First-principles data

Ga3Rh2Ca in P6/mmm, hexagonal; DFT (r2SCAN); interband ε2 (0.5 eV): 51; interband ε2 (0.75 eV): 43; interband ε2 (1 eV): 35; interband ε2 (1.25 eV): 28; interband ε2 (1.5 eV): 21; interband ε2 (2 eV): 13
La2ON in P-3m1; DFT (r2SCAN); interband ε2 (3 eV): 2.6; interband ε2 (5 eV): 6.4
Zr3Ir2Zn3 in P-62m; DFT (r2SCAN); interband ε2 (0.5 eV): 91; interband ε2 (0.75 eV): 81; interband ε2 (1 eV): 56; interband ε2 (1.25 eV): 34; interband ε2 (1.5 eV): 25; interband ε2 (2 eV): 19
Sc2Mg2Cu2AgZn in P-4m2; DFT (r2SCAN); interband ε2 (3 eV): 11; interband ε2 (5 eV): 9.3
BaAg6In4 in P-6; DFT (r2SCAN); interband ε2 (3 eV): 7.4; interband ε2 (5 eV): 3.5
CoFeLaC2 in I-4m2, tetragonal; DFT (r2SCAN); interband ε2 (3 eV): 12; interband ε2 (5 eV): 10
Ag2PrGe2 in I4/mmm, tetragonal; DFT (r2SCAN); interband ε2 (0.5 eV): 26; interband ε2 (0.75 eV): 32; interband ε2 (1 eV): 40; interband ε2 (1.25 eV): 28; interband ε2 (1.5 eV): 20; interband ε2 (2 eV): 13
Zn5Ir5La2 in Pmmm, orthorhombic; DFT (r2SCAN); interband ε2 (3 eV): 11; interband ε2 (5 eV): 7.1
Hf2Ta3Ir in P63/mmc; DFT (r2SCAN); interband ε2 (0.5 eV): 48; interband ε2 (0.75 eV): 38; interband ε2 (1 eV): 43; interband ε2 (1.25 eV): 41; interband ε2 (1.5 eV): 33; interband ε2 (2 eV): 31
Ni2MgSi in Pnma, orthorhombic; DFT (r2SCAN); interband ε2 (0.5 eV): 72; interband ε2 (0.75 eV): 53; interband ε2 (1 eV): 32; interband ε2 (1.25 eV): 29; interband ε2 (1.5 eV): 23; interband ε2 (2 eV): 15
Ho3Ir in Pnma; DFT (r2SCAN); interband ε2 (0.5 eV): 75; interband ε2 (0.75 eV): 44; interband ε2 (1 eV): 35; interband ε2 (1.25 eV): 24; interband ε2 (1.5 eV): 20; interband ε2 (2 eV): 17
Sr2Ru2GeSi in P4mm; DFT (r2SCAN); interband ε2 (0.5 eV): 2.5; interband ε2 (0.75 eV): 28; interband ε2 (1 eV): 41; interband ε2 (1.25 eV): 30; interband ε2 (1.5 eV): 17; interband ε2 (2 eV): 11
VTi6Te2 in P-62m, hexagonal; DFT (r2SCAN); interband ε2 (3 eV): 18; interband ε2 (5 eV): 8.0
Ti3AlC in Pm-3m; DFT (r2SCAN); interband ε2 (3 eV): 16; interband ε2 (5 eV): 9.7
In2ZnNi2 in P-3m1, trigonal; DFT (r2SCAN); interband ε2 (3 eV): 14; interband ε2 (5 eV): 8.3
Ni2Cu8Au in C2/m; DFT (r2SCAN); interband ε2 (3 eV): 8.7; interband ε2 (5 eV): 6.9
Ga3Cu4RhLa2 in P-4m2, tetragonal; DFT (r2SCAN); interband ε2 (3 eV): 9.2; interband ε2 (5 eV): 7.2
Al2PtLa in Cmcm, orthorhombic; DFT (r2SCAN); interband ε2 (0.5 eV): 37; interband ε2 (0.75 eV): 24; interband ε2 (1 eV): 24; interband ε2 (1.25 eV): 28; interband ε2 (1.5 eV): 27; interband ε2 (2 eV): 20
RhNiTa2 in P4mm, tetragonal; DFT (r2SCAN); interband ε2 (0.5 eV): 66; interband ε2 (0.75 eV): 61; interband ε2 (1 eV): 39; interband ε2 (1.25 eV): 37; interband ε2 (1.5 eV): 28; interband ε2 (2 eV): 26
AlCuPd2Sc4 in R-3m, rhombohedral; DFT (r2SCAN); interband ε2 (3 eV): 8.2; interband ε2 (5 eV): 9.1
Sc3Ag2Zn in P-3m1; DFT (r2SCAN); interband ε2 (0.5 eV): 41; interband ε2 (0.75 eV): 14; interband ε2 (1 eV): 8.8; interband ε2 (1.25 eV): 11; interband ε2 (1.5 eV): 11; interband ε2 (2 eV): 8.6
MgPd5Au6 in Cmmm; DFT (r2SCAN); interband ε2 (0.5 eV): 68; interband ε2 (0.75 eV): 26; interband ε2 (1 eV): 22; interband ε2 (1.25 eV): 22; interband ε2 (1.5 eV): 21; interband ε2 (2 eV): 14
dimanganese nitride in P42/mnm, tetragonal; DFT (r2SCAN); interband ε2 (3 eV): 11; interband ε2 (5 eV): 7.2
WMo2Cr in P4/mmm; DFT (r2SCAN); interband ε2 (3 eV): 24; interband ε2 (5 eV): 19